[r2SCAN molecular dynamics] adsorbate-free Pt(111), one impact of a neutral 14.3 eV Xe atom, incident at 45° from the normal, on a line that passes 1.31 Å from Pt at the top and 1.61 Å from Pt at the top, slab at 0 K (remark: one trajectory, not a mean): greatest depth of the Xe (below the host's highest atom, negative above it) = -1.52 Å, closest approach of the projectile to any Pt atom = 2.08 Å, greatest recoil energy of any of the slab's Pt atoms = 2.79 eV